DFT results

missing O atom near the SiO$_{2}$-on-Si$_{3}$N$_{4}$ interface, distance to interface 1 = 1.5 Å, in a-SiO$_{2}$, Si coordination number 2
functional: HSE06
remark: one site in one model; a metastable level; the carrier is trapped on other atoms nearby; not converged with the cell's size; this method missed its lab check
ε(+2/+1) − E$_{VBM}$, a-Si$_{3}$N$_{4}$: 1.07 eV
E$_{c}$ − E(+2/+1), amorphous Si$_{3}$N$_{4}$: 3.37 eV
ε(+2/+1) − E$_{VBM}$, a-SiO$_{2}$: 3.48 eV
E$_{c}$ − E(+2/+1), amorphous SiO$_{2}$: 3.99 eV

an N vacancy near the interface of Si3N4 on the polar faces of GaN, 1.4 Å into the GaN from interface 1, the Ga face, (0001), of GaN against Si3N4, at a site bonded to 4 Ga
functional: HSE06
remark: one site in one model; a metastable level; this method missed its lab check
ε(+2/+1) − E$_{VBM}$, a-Si$_{3}$N$_{4}$: -0.18 eV
E$_{c}$ − E(+2/+1), amorphous Si$_{3}$N$_{4}$: 4.62 eV

V_N near the a-Al$_{2}$O$_{3}$/a-Si$_{3}$N$_{4}$ interface, mixed Al/Si coordination (2 Al, 2 Si), 0.2 Å inside a-Si$_{3}$N$_{4}$ from interface 2
functional: HSE06
remark: one site in one model; the defect moves or rebonds away from this site; includes a wider rearrangement of the stack; not converged with the cell's size; this method missed its lab check
ε(+3/0) − E$_{VBM}$, a-Si$_{3}$N$_{4}$: 1.86 eV
E$_{c}$ − E(+3/0), amorphous Si$_{3}$N$_{4}$: 2.58 eV
ε(+3/0) − E$_{VBM}$, a-Al$_{2}$O$_{3}$: 4.01 eV
E$_{c}$ − E(+3/0), amorphous Al$_{2}$O$_{3}$: 1.43 eV